| Crystal | Space group | Theory | DOS within ~0.4 eV of EF [states/eV per atom] |
|---|---|---|---|
| orthorhombic N1 W1 | Cmcm | vdW-DF-cx | 0.334 |